Computed values

| compound | symmetry | method | C44 [GPa] | largest normal-mode wavenumber at the simulation cell's Brillouin-zone center [1/cm] |
|---|---|---|---|---|
| ordered Al1.5Ga0.5NP | P3m1, trigonal | PET-OMAD-S (machine-learned potential) | 37.93 | 674.1 |